Calculated properties

reaction RuO(cymene)* → Ru(cymene)* + O* on Ru(10-15) precovered with 8.9 O per nm², 1.69 nm² cell, cymene: p-cymene
functional: optB88-vdW//rev-vdW-DF2
remark: the same calculation in rev-vdW-DF2 missed its lab check on clean surfaces' barriers; the layer has a lower arrangement that the search missed; the search may have missed a lower arrangement of the layer; the clean surface was searched harder than the layer; it binds differently on the clean surface; the clean surface's cell may differ in width
difference in gas-referenced transition-state energy between the covered and clean surfaces (covered − clean): 1.01 eV

the reaction HCOOH* → HCOO* + H* on Rh(111) precovered with 3.0 PF3 per nm², 1.01 nm² cell
functional: r2SCAN+rVV10//rev-vdW-DF2
remark: the same calculation in rev-vdW-DF2 missed its lab check on clean surfaces' barriers; the slab's lower magnetic state isn't used; the clean surface's value is doubtful
difference in gas-referenced transition-state energy between the covered and clean surfaces (covered − clean): -0.05 eV

H transfer to the surface (AlH(CH3)2* → Al(CH3)2* + H*) on the Al-terminated RuAl(100) slab with a preadsorbed O layer of 16.7 atoms nm⁻², supercell area of 1.07 nm²
functional: r2SCAN+rVV10//rev-vdW-DF2
remark: the same calculation in rev-vdW-DF2 missed its lab check on clean surfaces' barriers; the layer has a lower arrangement that the search missed; the surface itself rearranges; the layer rearranges into a lower form than its reference; only an estimate, as no saddle converged; it binds differently on the clean surface
difference in gas-referenced transition-state energy between the covered and clean surfaces (covered − clean): -1.38 eV

dissociation of adsorbed HCl into adsorbed Cl and H on Si-terminated NbSi2(10-12) precovered with 9.1 Cl per nm², supercell area of 1.53 nm²
functional: RPBE//rev-vdW-DF2
remark: the layer has a lower arrangement that the search missed; the surface itself rearranges; counts from the reactant's rearranged layer; the search may have missed a lower arrangement of the layer; may include a further rebuilding of the surface; the clean surface was searched harder than the layer; the clean surface's value is doubtful
difference in gas-referenced transition-state energy between the covered and clean surfaces (covered − clean): 1.33 eV

dissociation CH3* → CH2* + H* on the mixed Co/Si-terminated CoSi(100) surface precovered with 6.8 CH3 per nm², supercell area of 1.17 nm²
functional: optB88-vdW//rev-vdW-DF2
remark: the same calculation in rev-vdW-DF2 missed its lab check on clean surfaces' barriers
difference in gas-referenced transition-state energy between the covered and clean surfaces (covered − clean): 0.61 eV

cleavage of TiI4* into TiI3* + I* on a C54-type TiSi2(111) slab terminated by Si and pre-covered by 5.9 I per nm², supercell area of 1.36 nm²
functional: r2SCAN+rVV10//rev-vdW-DF2
remark: the same calculation in rev-vdW-DF2 missed its lab check on clean surfaces' barriers; the layer has a lower arrangement that the search missed; the surface itself rearranges; only an estimate, as no saddle converged; it binds differently on the clean surface; the clean surface's value is doubtful
difference in gas-referenced transition-state energy between the covered and clean surfaces (covered − clean): 3.57 eV

reaction MoH2Cp2* → MoH2(cyclo[CCHCHCHCH])(Cp)* + H* on Mo(110) precovered with 11.4 O per nm², supercell area of 1.75 nm²
functional: rev-vdW-DF2
remark: this method missed its lab check on clean surfaces' barriers; the layer has a lower arrangement that the search missed; the barrier may be far too high, as the path may not begin at the reactant's lowest pose; it binds differently on the clean surface
difference in gas-referenced transition-state energy between the covered and clean surfaces (covered − clean): 2.33 eV

reaction Ni(iPr-amd)2* → Ni(iPr-amd)* + iPr-amd* on Al/Ni-terminated NiAl(110) precovered with 3.0 C2H5 per nm², 1.64 nm² cell, iPr-amd: N,N'-diisopropylacetamidinate
functional: optB88-vdW//rev-vdW-DF2
remark: the same calculation in rev-vdW-DF2 missed its lab check on clean surfaces' barriers; the surface itself rearranges; the clean surface was searched harder than the layer; DFT didn't follow the whole path; it binds differently on the clean surface
difference in gas-referenced transition-state energy between the covered and clean surfaces (covered − clean): 0.60 eV

elementary step SiCl4* → SiCl3* + Cl* on the Rh-precovered (20.2 per nm²) Si-terminated RhSi(011) surface of MnP type, axes b < a < c, supercell area of 1.58 nm²
functional: RPBE//rev-vdW-DF2
remark: the saddle is mainly another motion than the bond's breaking; it binds differently on the clean surface
difference in gas-referenced transition-state energy between the covered and clean surfaces (covered − clean): -0.77 eV

SiH2I2* → SiHI2* + H* on the Si-terminated tetragonal MoSi2(112) surface with 4.0 N(CH3)2/nm² preadsorbed, supercell area of 1.24 nm²
functional: RPBE//rev-vdW-DF2
remark: it binds differently on the clean surface
difference in gas-referenced transition-state energy between the covered and clean surfaces (covered − clean): 1.75 eV

reaction Ir(MeCp)(cod)* + O* → Ir(cyclo[C(CH2)CHCHCHCH])(cod)* + OH* on Ir(211) precovered with 7.7 O per nm², 1.82 nm² cell, cod: 1,5-cyclooctadiene
functional: r2SCAN+rVV10//rev-vdW-DF2
remark: the same calculation in rev-vdW-DF2 missed its lab check on clean surfaces' barriers; it binds differently on the clean surface; the clean surface's cell may differ in width
difference in gas-referenced transition-state energy between the covered and clean surfaces (covered − clean): 3.35 eV

surface step Si3H8* + Cl* → SiH3SiH2SiH2* + HCl* on the Si-terminated NiSi2(111) surface carrying 8.7 preadsorbed Cl per nm², supercell area of 1.15 nm²
functional: RPBE//rev-vdW-DF2
remark: the barrier may be too high, as the path starts above the reactants' lowest state; the surface itself rearranges; the layer rearranges into a higher form than its reference, and a lower one may exist; only an estimate, as no saddle converged
difference in gas-referenced transition-state energy between the covered and clean surfaces (covered − clean): 3.43 eV